Compound	Symmetry	Theory	Theoretical smallest direct gap [eV]
Sr2FeAl3O8	P21	r2SCAN+U	3.63